At the r2SCAN + dilute-defect thermodynamics level, AlRe₂ (space group I4/mmm) (0.2 at.% excess Re) (remark: this method missed its lab check on diffusion in compounds; a lower path may exist) shows an Arrhenius activation energy of Dc for the Al antisite-vacancy pair at 300 °C, including defect formation and migration of 9.34 eV, an effective diffusion activation energy parallel to c at 300 °C, divacancy mechanism, including formation and migration terms of 9.54 eV, an Ea,eff for Al_i-mediated diffusion along [001] at 300 °C (formation + migration) of 9.72 eV and an Ea,eff for Re_i-mediated diffusion along [001] at 300 °C (formation + migration) of 8.66 eV. According to r2SCAN + dilute-defect thermodynamics, Al₃Ru₂ (space group I4/mmm) (0.2 at.% excess Ru) (remark: this method missed its lab check on diffusion in compounds; uses lower magnetic states in which it wasn't relaxed) has an Arrhenius activation energy of Dc for the Al antisite-vacancy pair at 300 °C, including defect formation and migration of 9.84 eV.